First-principles data

With optB88-vdW, we obtain for a trigonal CGePbSi(11-20) slab (P3m1, no. 156) (film thickness 7.6 Å) (remark: doubtful: it includes the strain energy of another functional's geometry) a surface formation energy of 0.9 J/m^2.
With GGA-PBE, we obtain for the (110) surface of Si3C2Ge (C2221) (13.7 Å film) a surface formation energy of 1.2 J/m^2.
With GGA-PBE, we obtain for a cubic Mg₃P₂(111) slab (Pn-3m, no. 224) (film thickness 13.9 Å) a surface formation energy of 0.4 J/m^2.
With GGA-PBEsol, we obtain for a wurtzite CdS(11-20) slab (film thickness 4.1 Å) a surface formation energy of 0.3 J/m^2.
With PET-OMat-S+D3(BJ) (machine-learned potential), we obtain for a monoclinic GeN₄Si₂(010) slab (P2₁/m, no. 11) (film thickness 6.0 Å) a surface formation energy of 2.7 J/m^2.
With rev-vdW-DF2, we obtain for a Nb(001) slab (film thickness 13.2 Å) (remark: doubtful: it includes the strain energy of another functional's geometry) a surface formation energy of 2.6 J/m^2. In the lab, Nb (Im-3m) shows a mean surface energy of 2.1 J/m² (high temperature, near melting point).
With SevenNet-l3i5 (machine-learned potential), we obtain for a trigonal Al₂As₂GaP(11-20) slab (P3m1, no. 156) (film thickness 5.9 Å) a surface formation energy of 0.7 J/m^2.
Calculations on the (111) surface of purple plague (Al₂Au) (film thickness 6.9 Å) with DFT-LDA yield a surface formation energy of 1.2 J/m^2.
Calculations on a tetragonal Bi₂GaIn(001) slab (P-4m2, no. 115) (film thickness 14.2 Å) with DFT-LDA yield a surface formation energy of 0.4 J/m^2.
With GGA-PBEsol, we obtain for the (11-20) surface of GeS (R3m) (11.3 Å film) a surface formation energy of 0.3 J/m^2.
Calculations on an orthorhombic PdTh(001) slab (Pnma, no. 62) (film thickness 8.7 Å) with PET-MAD-S 1.6 (machine-learned potential) yield a surface formation energy of 1.4 J/m^2.
With DFT-LDA, we obtain for a hexagonal CSi(10-10) slab (P6₃/mmc, no. 194) (film thickness 7.4 Å) a surface formation energy of 3.6 J/m^2. When CSi (hexagonal, P63mc) is measured, the mean surface energy is 3 J/m².
Calculations on a t-HfO₂(100) slab (film thickness 7.0 Å) with DFT-LDA yield a surface formation energy of 1.4 J/m^2.
Calculations on the (110) surface of Ni3Sn4 (C2/m) (11.4 Å film) with DFT-LDA (remark: doubtful: it includes the strain energy of another functional's geometry) yield a surface formation energy of 1.4 J/m^2.
Calculations on a rhombohedral AlAsInSb(11-20) slab (R3m, no. 160) (film thickness 8.6 Å) with PET-OMat-S (machine-learned potential) yield a surface formation energy of 0.3 J/m^2.
With vdW-DF-cx, we obtain for an orthorhombic SiTi(010) slab (Cmmm, no. 65) (film thickness 10.5 Å) (remark: doubtful: it includes the strain energy of another functional's geometry) a surface formation energy of 1.5 J/m^2.
Calculations on a trigonal AlInN₃Sc(11-20) slab (P3m1, no. 156) (film thickness 4.7 Å) with PET-OMAD-S (machine-learned potential) yield a surface formation energy of 2.4 J/m^2.
With PET-MAD-S 1.6 (machine-learned potential), we obtain for a trigonal AlGaP₂(11-20) slab (P3m1, no. 156) (film thickness 9.6 Å) a surface formation energy of 0.9 J/m^2.
With GGA-PBEsol, we obtain for a cubic CNb(001) slab (film thickness 11.1 Å) a surface formation energy of 1.7 J/m^2. Experiment gives CNb (Fm-3m) a mean surface energy of 2.35 J/m².
With GGA-PBE, we obtain for a rhombohedral Sb₂SiZn(11-20) slab (R3m, no. 160) (film thickness 4.3 Å) a surface formation energy of 0.3 J/m^2.
Calculations on an orthorhombic GeHfTe₄(110) slab (Cmc2₁, no. 36) (film thickness 7.7 Å) with DFT-LDA (remark: doubtful: it includes the strain energy of another functional's geometry) yield a surface formation energy of 0.7 J/m^2.
Calculations on a trigonal HfN₃Ti₂(10-10) slab (P-3m1, no. 164) (film thickness 8.0 Å) with PET-OMAD-S (machine-learned potential) yield a surface formation energy of 2.9 J/m^2.
With SevenNet-l3i5 (machine-learned potential), we obtain for the (100) surface of LaCuOS (P4/nmm) (3.9 Å film) a surface formation energy of 0.6 J/m^2.
Calculations on a tetragonal FeNi(110) slab (P4/mmm, no. 123) (film thickness 5.1 Å) with GGA-PBE (remark: doubtful: it includes the strain energy of another functional's geometry) yield a surface formation energy of 2.5 J/m^2.
Calculations on a tetragonal Ge₂W(001) slab (I4/mmm, no. 139) (film thickness 8.2 Å) with PET-MAD-S 1.6 (machine-learned potential) yield a surface formation energy of 1.3 J/m^2.
Calculations on a pyrite-type CuSe₂(001) slab (film thickness 12.1 Å) with GGA-PBE (remark: doubtful: it includes the strain energy of another functional's geometry) yield a surface formation energy of 0.1 J/m^2.
Calculations on a monoclinic Ga₂N₅Sc₃(100) slab (C2/m, no. 12) (film thickness 3.5 Å) with DFT-LDA yield a surface formation energy of 2.0 J/m^2.
With GGA-PBE, we obtain for an orthorhombic P₂W(010) slab (Cmc2₁, no. 36) (film thickness 5.6 Å) (remark: doubtful: it includes the strain energy of another functional's geometry) a surface formation energy of 1.4 J/m^2.
Calculations on an orthorhombic Ag₂CuSn(100) slab (Pmmn, no. 59) (film thickness 4.7 Å) with GGA-PBE yield a surface formation energy of 0.6 J/m^2.
With GGA-PBE, we obtain for a tetragonal AlCuNi(100) slab (I4mm, no. 107) (film thickness 4.4 Å) a surface formation energy of 1.9 J/m^2.
With r²SCAN, we obtain for an anti-ThCr2Si2-type BiLa₂O₂(100) slab (film thickness 6.1 Å) (remark: doubtful: it includes the strain energy of another functional's geometry) a surface formation energy of 0.8 J/m^2.
Calculations on the (110) surface of ZrTiSi4 (F222) (8.6 Å film) with RPBE (remark: doubtful: it includes the strain energy of another functional's geometry) yield a surface formation energy of 1.8 J/m^2.